Compound & Case & Method & Remark & Change in forward barrier height due to zero-point energy, for hydrogen [eV] & Zero-point energy correction to the forward activation energy, with deuterium [eV] & ΔE$_{ZPE}$,rev (H) [eV] & Zero-point energy correction to the reverse barrier for deuterium [eV] & Reaction ZPE change, products minus reactants, with ¹H [eV] & Change in reaction energy due to zero-point energy, deuterated [eV] \\
\hline
host O atom near the interface of a-HfO$_{2}$ on a-InGaZnO$_{4}$ & 1.8 Å into the amorphous HfO2 from interface 2, total charge +1, reaction: O-H → H on another O, sought towards the channel's middle & r2SCAN & one path at one site in one model; the products have a lower arrangement; only H's modes are counted; not checked against measurements & -0.139 & -0.098 & -0.138 & -0.098 & -0.001 & -0.001 \\
near-interfacial regular Zn-O bond in model 2 of the amorphous SiO$_{2}$/InGaZnO$_{4}$ stack, both layers being amorphous & 0.1 Å into the amorphous SiO2 from interface 1, total charge 0, reaction: Zn-O + H2O → Zn-OH + H-O & r2SCAN & one path at one site in one model; the start is hardly a minimum; only H's modes are counted, with one too many at the saddle; not checked against measurements & -0.068 & -0.048 & -0.059 & -0.042 & -0.008 & -0.006 \\
threefold-coordinated Ga atom with one dangling bond and three N neighbours, near the interface between Al$_{2}$O$_{3}$ and Al$_{0.25}$Ga$_{0.75}$N(0001) & 0.9 Å into the Al0.25Ga0.75N from interface 1, the Ga face, (0001), of Al0.25Ga0.75N against Al2O3, total charge 0, reaction: Ga-H + H2O → Ga-OH + H2 & r2SCAN & one path at one site in one model; the products have a lower arrangement; only H's modes are counted; not checked against measurements & -0.170 & -0.121 & -0.074 & -0.053 & -0.096 & -0.068 \\
a Ga dangling bond (backed by two As and one O) near the interface of Al2O3 on Ga-terminated GaAs(001) & 0.8 Å into the GaAs from interface 1, the upper cation-terminated (001) face of GaAs against Al2O3, total charge 0, reaction: Ga• + H2O → Ga-OH + H & r2SCAN & one path at one site in one model; the released atom ends up bonded, not free; an end point may not be fully relaxed; the path dips below its start; the products have a lower arrangement; only H's modes are counted, with one too many at the saddle; not checked against measurements & -0.089 & -0.063 & 0.022 & 0.016 & -0.111 & -0.079 \\
Si dangling bond backed by two C and one N near the nitrided SiO2/4H-SiC(11-20) interface & 0.6 Å into the 4H-SiC from interface 1, total charge 0, reaction: Si• + HCl → Si-Cl + H & r2SCAN & one path at one site in one model; the start is hardly a minimum; the reactants have a lower arrangement; the products have a lower arrangement; only H's modes are counted; not checked against measurements & -0.025 & -0.017 & 0.090 & 0.064 & -0.115 & -0.081 \\
N dangling bond bonded to two Si, close to the interface of Si$_{3}$N$_{4}$ on (001) Si & 0.1 Å into the amorphous Si3N4 from interface 1, total charge 0, reaction: N-H → bare N + H in a nearby bond & r2SCAN & one path at one site in one model; only H's modes are counted; not checked against measurements & -0.167 & -0.118 & -0.068 & -0.048 & -0.100 & -0.070 \\
an O vacancy near the interface of amorphous HfO2 on amorphous In3GaZn2O8 & 0.1 Å into the amorphous HfO2 from interface 1, total charge +1, reaction: H in the O vacancy → the vacancy + H on a nearby anion & r2SCAN & one path at one site in one model; only H's modes are counted; not checked against measurements & -0.067 & -0.047 & -0.191 & -0.135 & 0.124 & 0.088 \\
a regular Si-O bond near the interface of HfO2/SiO2 on Si(001) & 1.7 Å into the amorphous SiO2 from interface 1, the upper (001) face of Si against SiO2, total charge 0, reaction: among the atoms of Si-O + H2, a step that breaks Hf-H and H-H and forms O-H and Si-H & r2SCAN & one path at one site in one model; a more direct path may be much lower; only H's modes are counted; not checked against measurements & 0.026 & 0.018 & -0.132 & -0.093 & 0.157 & 0.111 \\
dangling bond on a Si atom bound to one other Si and two O atoms in the vicinity of the SiO$_{2}$ interface on (110) Si$_{0.75}$Ge$_{0.25}$ pseudomorphic to Si & 1.4 Å into the amorphous SiO2 from interface 1, total charge 0, reaction: Si-H → H in one of that atom's back bonds & r2SCAN & one path at one site in one model; the bonds that change differ from those named; a lower spin state wasn't relaxed; only H's modes are counted; the same calculation in HSE06 missed its lab check & -0.058 & -0.041 & -0.037 & -0.026 & -0.021 & -0.015 \\
a regular Al-Sn bond near the interface of amorphous Al2O3 on SnO(001) & 0.7 Å into the SnO from interface 1, total charge 0, reaction: Al-Sn + H2 → Al-H + H-Sn & r2SCAN+rVV10 & one path at one site in one model; the reactants have a lower arrangement; only H's modes are counted; not checked against measurements & -0.041 & -0.029 & -0.064 & -0.045 & 0.023 & 0.016 \\
host O atom near the interface of a-Al$_{2}$O$_{3}$ on a-InGaZn$_{4}$O$_{7}$ & 0.2 Å into the amorphous InGaZn4O7 from interface 2, total charge +1, reaction: O-H → H on another O, sought towards the channel's middle & r2SCAN & one path at one site in one model; only H's modes are counted, with one too many at the saddle; not checked against measurements & -0.012 & -0.008 & -0.019 & -0.014 & 0.008 & 0.006 \\
regular aluminum-oxygen bond near the interface of amorphous Al$_{2}$O$_{3}$ on amorphous In$_{3}$GaZn$_{2}$O$_{8}$ & 2.8 Å into the amorphous Al2O3 from interface 2, total charge 0, reaction: Al-O + H2O → Al-OH + H-O & r2SCAN & one path at one site in one model; the bonds that change differ from those named; may include a change elsewhere in the stack; only H's modes are counted, with one too many at the saddle; not checked against measurements & -0.096 & -0.068 & -0.109 & -0.077 & 0.013 & 0.009 \\
N dangling bond bonded to two Si, close to the interface of Si$_{2}$N$_{2}$O on (001) Si & 3.2 Å into the amorphous Si2N2O from interface 2, total charge 0, reaction: N• + H2 → N-H + H & r2SCAN & one path at one site in one model; the released atom ends up bonded, not free; more than one step, with one saddle converged; the reactants have a lower arrangement; only H's modes are counted; not checked against measurements & -0.012 & -0.009 & -0.228 & -0.161 & 0.215 & 0.152 \\
SiO$_{2}$/Si(001) (model 2) & Si dangling bond (backed by three Si, a model of the Pb1 centre) near the interface, 1.1 Å into the Si from interface 2, total charge -1, reaction: Si-H + H in a bond of the channel → bare Si + H2 & r2SCAN & one path at one site in one model; the bonds that change differ from those named; only H's modes are counted; the same calculation in HSE06 missed its lab check & -0.116 & -0.082 & -0.097 & -0.069 & -0.019 & -0.013 \\
oxygen vacancy (V_O) close to the interface between amorphous ZrO$_{2}$ and amorphous SiO$_{2}$ & 1.2 Å into the amorphous ZrO2 from interface 1, total charge 0, reaction: the O vacancy + H2 → 2 H on its cations & r2SCAN & one path at one site in one model; the bonds that change differ from those named; the H2 is bound to the site; may include a change elsewhere in the stack; only H's modes are counted; not checked against measurements & -0.037 & -0.026 & -0.027 & -0.019 & -0.010 & -0.007 \\
two-Si-backed N dangling-bond trap near Si$_{3}$N$_{4}$ on polar-face Al$_{0.25}$Ga$_{0.75}$N & 2.7 Å into the amorphous Si3N4 from interface 1, the metal face, (0001), of Al0.25Ga0.75N against Si3N4, total charge 0, reaction: N• + H2 → N-H + H & r2SCAN & one path at one site in one model; the released atom ends up bonded, not free; only H's modes are counted; not checked against measurements & -0.010 & -0.007 & -0.099 & -0.070 & 0.089 & 0.063 \\
oxygen vacancy (V_O) close to the interface between amorphous HfO$_{2}$ and amorphous InGaZn$_{4}$O$_{7}$ & 6.7 Å into the amorphous InGaZn4O7 from interface 1, total charge 0, reaction: the O vacancy + H2 → 2 H on its cations & r2SCAN & one path at one site in one model; only H's modes are counted; not checked against measurements & -0.098 & -0.069 & -0.089 & -0.063 & -0.009 & -0.007 \\
host O atom near the interface of a-Al$_{2}$O$_{3}$ on a-InGaZnO$_{4}$ & 2.4 Å into the amorphous InGaZnO4 from interface 1, total charge +1, reaction: O-H → H on another O, sought towards the channel's middle & r2SCAN & one path at one site in one model; may include a change elsewhere in the stack; an end point may not be fully relaxed; the products have a lower arrangement; only H's modes are counted, with one too many at the saddle; not checked against measurements & -0.004 & -0.003 & 0.013 & 0.009 & -0.017 & -0.012 \\
Ge DB backed by three O atoms near the Ge(001)/GeO$_{2}$ interface & 3.7 Å into the amorphous GeO2 from interface 2, total charge 0, reaction: Ge• + HCl → Ge-Cl + H & r2SCAN & one path at one site in one model; the released atom ends up bonded, not free; an end point may not be fully relaxed; more than one step, with one saddle converged; the path dips below its start; only H's modes are counted; not checked against measurements & -0.127 & -0.090 & -0.096 & -0.068 & -0.032 & -0.022 \\
a regular Hf-O bond near the interface of amorphous HfO2 on amorphous In2O3 & 2.0 Å into the amorphous HfO2 from interface 1, total charge 0, reaction: among the atoms of Hf-O + HF, a step that breaks O-H and forms O-H & r2SCAN & one path at one site in one model; a more direct path may be much lower; only H's modes are counted; not checked against measurements & -0.038 & -0.027 & -0.032 & -0.022 & -0.006 & -0.004 \\
oxygen vacancy (V_O) close to the interface between amorphous Al$_{2}$O$_{3}$ and amorphous InGa$_{3}$Zn$_{2}$O$_{8}$ & 4.9 Å into the amorphous InGa3Zn2O8 from interface 1, total charge +2, reaction: H in the O vacancy + H on a nearby anion → the vacancy + H2 & r2SCAN & one path at one site in one model; only H's modes are counted; not checked against measurements & -0.089 & -0.063 & -0.011 & -0.008 & -0.077 & -0.055 \\
In dangling bond with two As and one O back bonds near the interface between HfO$_{2}$ and In-terminated InAs(001) & 0.3 Å into the InAs from interface 1, the upper cation-terminated (001) face of InAs against HfO2, total charge 0, reaction: In-H → bare In + H in a nearby bond & r2SCAN & one path at one site in one model; the bonds that change differ from those named; only H's modes are counted, with one too many at the saddle; not checked against measurements & 0.012 & 0.009 & -0.008 & -0.006 & 0.020 & 0.014 \\
oxygen vacancy (V_O) close to the interface between amorphous La$_{2}$O$_{3}$ and amorphous SiO$_{2}$ & 1.8 Å into the amorphous La2O3 from interface 1, total charge +1, reaction: H in the O vacancy → the vacancy + H on a nearby anion & r2SCAN & one path at one site in one model; a lower spin state wasn't relaxed; only H's modes are counted; not checked against measurements & -0.006 & -0.004 & -0.165 & -0.117 & 0.159 & 0.112 \\
near-interface Si dangling bond with Si-Ge, Si-O and Si-Si back bonds in the stack of SiO$_{2}$ on Si$_{0.5}$Ge$_{0.5}$(001) biaxially strained to match Si & 0.7 Å into the Si0.5Ge0.5 from interface 2, total charge +1, reaction: Si-H → bare Si + H in a nearby bond & r2SCAN & one path at one site in one model; the products have a lower arrangement; only H's modes are counted; the same calculation in HSE06 missed its lab check & -0.097 & -0.069 & -0.043 & -0.031 & -0.054 & -0.038 \\
oxygen vacancy (V_O) close to the interface between amorphous ZrO$_{2}$ and amorphous Al$_{2}$O$_{3}$ & 0.1 Å into the amorphous Al2O3 from interface 1, total charge +1, reaction: H in the O vacancy → the vacancy + H on a nearby anion & r2SCAN & one path at one site in one model; only H's modes are counted; not checked against measurements & -0.048 & -0.034 & -0.136 & -0.096 & 0.088 & 0.062 \\
an O vacancy near the interface of amorphous SiO2 on β-Ga2O3(-201) & 1.0 Å into the β-Ga2O3 from interface 1, total charge +1, reaction: H in the O vacancy → the vacancy + H on a nearby anion & r2SCAN & one path at one site in one model; only H's modes are counted; not checked against measurements & -0.052 & -0.037 & -0.158 & -0.111 & 0.106 & 0.075 \\
host O atom near the interface of a-HfO$_{2}$ on a-InGa$_{3}$Zn$_{2}$O$_{8}$ & 3.0 Å into the amorphous HfO2 from interface 2, total charge +1, reaction: O-H → H on another O, sought towards the channel's middle & r2SCAN & one path at one site in one model; only H's modes are counted; not checked against measurements & -0.130 & -0.092 & -0.129 & -0.091 & -0.001 & -0.001 \\
O vacancy near the o-Hf$_{0.5}$Zr$_{0.5}$O$_{2}$(100)/a-Al$_{2}$O$_{3}$ interface & 0.0 Å into the amorphous Al2O3 from interface 1, total charge +1, reaction: H in the O vacancy → the vacancy + H on a nearby anion & r2SCAN & one path at one site in one model; the products have a lower arrangement; only H's modes are counted; not checked against measurements & -0.069 & -0.049 & -0.128 & -0.090 & 0.059 & 0.041 \\
threefold-coordinated Si atom bonded to two N and one O, close to the Si$_{4}$O$_{5}$N$_{2}$/Si(001) interface & 4.1 Å into the amorphous Si4O5N2 from interface 1, total charge 0, reaction: Si-F + H2O → Si-OH + HF & r2SCAN & one path at one site in one model; an end point may not be fully relaxed; the path dips below its end; the products have a lower arrangement; only H's modes are counted; not checked against measurements & -0.143 & -0.101 & -0.109 & -0.077 & -0.035 & -0.025 \\
threefold-coordinated Si atom with one dangling bond and three N neighbours, near the interface between Si$_{3}$N$_{4}$ and the polar faces of GaN & 1.0 Å into the amorphous Si3N4 from interface 2, the N face, (000-1), of GaN against Si3N4, total charge 0, reaction: Si• + H2O → Si-OH + H & r2SCAN & one path at one site in one model; the released atom ends up bonded, not free; only H's modes are counted, with one too many at the saddle; not checked against measurements & -0.009 & -0.006 & -0.008 & -0.006 & 0.000 & 0.000 \\
V_N defect in the interface region of Al$_{2}$O$_{3}$ on GaN(0001) & 4.1 Å into the GaN from interface 1, the Ga face, (0001), of GaN against Al2O3, total charge +2, reaction: H in the N vacancy → the vacancy + H on a nearby anion & r2SCAN & one path at one site in one model; the products have a lower arrangement; only H's modes are counted; not checked against measurements & 0.000 & 0.000 & -0.163 & -0.115 & 0.163 & 0.115 \\
O vacancy near the interface of amorphous Al$_{2}$O$_{3}$ on one-layer WSe$_{2}$ & 1.7 Å into the amorphous Al2O3 from interface 1, total charge +1, reaction: H in the O vacancy → the vacancy + H on a nearby anion & r2SCAN+rVV10 & one path at one site in one model; may include a change elsewhere in the stack; only H's modes are counted; not checked against measurements & -0.090 & -0.063 & -0.175 & -0.124 & 0.085 & 0.060 \\